First-principles data

Calculations on the 6-cation-layer free-standing (001) slab of α-PbO<sub>2</sub>-structured GeO<sub>2</sub> (Pbcn) (indexed using lattice parameters 4.3, 5.3 and 4.8 Å, 2×1 simulation cell, 5 H<sub>2</sub>O per 46 Å² added to each of the two surfaces) with r2SCAN+rVV10 (remark: not checked against measurements) yield an effective co-ordination number of cation layer 1, counting inwards from each face and averaging the two of 6.0, an effective co-ordination number of cation layer 2, counting inwards from each face and averaging the two of 6.0 and an effective co-ordination number of cation layer 3, counting inwards from each face and averaging the two of 6.0.
Calculations on a slab model of the orthorhombic Pbcn Hf<sub>0.5</sub>Zr<sub>0.5</sub>O<sub>2</sub> (110) surface (free-standing, 4 cation layers) (Miller indices referred to a 5.0 × 5.7 × 5.2 Å cell, alternating Hf and Zr planes, 3 H<sub>2</sub>O adsorbed per 39 Å² cell on each surface) with r2SCAN+rVV10 (remark: not checked against measurements; it may have no barrier to the lower form; some molecules are loosely bound and turn easily; sensitive to the arrangement of H; only metastable) yield an ECN of cation layer 1 from the higher-vacuum-level face of 5.8, an ECN of cation layer 2 from the higher-vacuum-level face of 5.8, an ECN of cation layer 3 from the higher-vacuum-level face of 5.8 and an ECN of cation layer 4 from the higher-vacuum-level face of 6.0.